CrSb3Se6S2 (C2/m) | vdW-DF-C09 (remark: doubtful: it includes the strain energy of another functional's geometry) | enthalpy of mixing ΔH_mix from the R-3m end members CrSb3S8 and CrSb3Se8 2.496 meV per atom